First-principles data

r2SCAN gives Cr2Sr2OSe2F2 (I4/mmm) a minimum chromium–oxygen bond distance d_min of 2.04 Å, a minimum strontium–fluorine bond distance d_min of 2.48 Å and a minimum chromium–selenium bond distance d_min of 2.75 Å.
r2SCAN gives Mg5LaBa4 (P4/mmm) a magnetic moment of 0.02 μ_B/atom.
r²SCAN shifted to the HSE06 gap gives Li2Sr8B22O43H2 (P-1) a refractive index in the long-wavelength limit of 1.63, a high-frequency dielectric constant of 2.65, a real refractive index (589 nm) of 1.64, a Δn(λ → ∞) of 0.047, an optical birefringence at 589 nm of 0.049 and a reciprocal dispersive power of 82.
r²SCAN+rVV10 gives BiAu2BaSb (P2_1/m) a mean Bader effective charge QB of Ba of 1.33 e, a mean Bader effective charge QB of Au of -0.74 e, a mean Bader effective charge QB of Bi of 0.10 e and a mean Bader effective charge QB of Sb of 0.05 e.
r²SCAN shifted to the HSE06 gap gives FrMgPO4·6H2O (F-43m) a photon energy at which the direct absorption coefficient reaches 10 μm⁻¹ of 8.04 eV, a coefficient of direct absorption for 589 nm light of 0.00 per μm and a η_max of an ideal 0.5 μm thick solar cell (direct transitions only) of 0.0 %.
r2SCAN predicts that Tl2AuFr (Cmcm) has a N(EF) including spin-orbit coupling of 0.71 per eV per atom.
r2SCAN gives CuRhY2 (P2_1/m) an ε1 at 633 nm of -0.07 and an imaginary relative permittivity (2nk) at 633 nm of 18.
r2SCAN predicts that Chevrel-phase Mo3CuS4 (P-1) has a second-order elastic constant C24 of 19.1 GPa, a second-order elastic constant C25 of 14.7 GPa, a second-order elastic constant C26 of 1.8 GPa, a second-order elastic constant C34 of 10.9 GPa, a second-order elastic constant C35 of 10.0 GPa and a second-order elastic constant C36 of 2.7 GPa.